DFT results

With ωB97X-D3(BJ), we obtain for the protonolysis reaction YCl<sub>3</sub>(g) + HI(g) → YCl<sub>2</sub>I(g) + HCl(g) a length of the reacting Y–Cl bond in the first reactant of 2.43 Å, an Y-Cl Mayer BO (reacting bond, reactant 1) of 1.02, a net charge on the Y atom in reactant 1 by Hirshfeld partitioning of 0.87 e, a reacting H-I bond distance in reactant 2 of 1.61 Å and a Mayer bond index for the H-I bond that reacts in the second reactant of 0.99.